Task: estimate the DFT-r2SCAN result for paired Al-on-Ca and Ca-on-Al antisites in tetragonal Ca₂FeAlPO₃ (space group P4/nmm, no. 129) (charge: 0).
Answer: energy to exchange two nearby atoms 4.27 eV

Q: What does DFT-r2SCAN give for paired Ir-on-Mo and Mo-on-Ir antisites in D019 MoIr₃ (charge: 0)?
A: The energy to exchange two nearby atoms is 1.34 eV.

Q: What does DFT-r2SCAN give for paired Co-on-Mn and Mn-on-Co antisites in full-Heusler Co₂MnGe (charge: 0)?
A: The energy to exchange two nearby atoms is 1.04 eV.

Task: estimate the DFT-r2SCAN result for paired B-on-Mn and Mn-on-B antisites in FeB-type MnB (space group Pnma, no. 62) (charge: 0) (remark: ends as another defect, in which an exchanged atom lies far from the site that it was given).
Answer: energy to exchange two nearby atoms 7.79 eV

Q: What does DFT-r2SCAN give for paired Ta-on-Ti and Ti-on-Ta antisites in cubic Ti₃TaN₄ (space group Pm3̄m, no. 221) (charge: 0)?
A: The energy to exchange two nearby atoms is 0.08 eV.

Q: What does DFT-r2SCAN give for paired Al-on-Ni and Ni-on-Al antisites in hexagonal La₃NiAlS₇ (space group P6₃, no. 173) (charge: 0)?
A: The energy to exchange two nearby atoms is 1.29 eV.

Task: estimate the DFT-r2SCAN result for paired Co-on-Fe and Fe-on-Co antisites in orthorhombic Fe₇Co (space group Immm, no. 71) (charge: 0).
Answer: energy to exchange two nearby atoms 0.04 eV

Task: estimate the r²SCAN+rVV10 result for As and Si on each other's sites in SiAsSe3 (space group R-3) (charge: 0).
Answer: energy to exchange two nearby atoms 1.85 eV